Computed values

[r2SCAN] GaAlAsSb(11-20) surface (R3m, No. 160), 4.2 Å film: calculated lowest direct band-gap energy E_dir = 1.929 eV
[HSE06] Mg2Cd2ZnS5(100) surface (Imm2, No. 44), 6.0 Å film: calculated lowest direct band-gap energy E_dir = 3.147 eV
[HSE12s] KLiCu2Br4 (I222): calculated lowest direct band-gap energy E_dir = 4.605 eV
[HSE06+D3] ScSb5Se3Te6 (Cm, No. 8), atomically thin sheet, 2 layers: calculated lowest direct band-gap energy E_dir = 0.929 eV
[HSE06] GaBNP(11-20) surface (P3m1, No. 156), 6.4 Å film: calculated lowest direct band-gap energy E_dir = 2.441 eV
[HSE06] Cd3HgS3Se (Cm): calculated lowest direct band-gap energy E_dir = 1.411 eV
[HSE06] YAgS2 (C2, No. 5): calculated lowest direct band-gap energy E_dir = 3.345 eV
[HSE06] CsBr3(11-20) surface (R-3m, No. 166), 9.6 Å film: calculated lowest direct band-gap energy E_dir = 3.024 eV
[HSE12s+SOC] AlB2P2As (C2, No. 5): calculated lowest direct band-gap energy E_dir = 1.312 eV
[r2SCAN] 4H-AgI, atomically thin sheet, 2 layers: calculated lowest direct band-gap energy E_dir = 2.283 eV [experiment: bulk AgI (wurtzite, P63mc): band gap = 2.8 eV (300 K)]
[HSE06] Sr2CrN3 (P-1, No. 2): calculated lowest direct band-gap energy E_dir = 2.030 eV
[r2SCAN+D3(BJ)] LiCdPSe4(100) surface (I-4, No. 82), 15.4 Å film: calculated lowest direct band-gap energy E_dir = 2.243 eV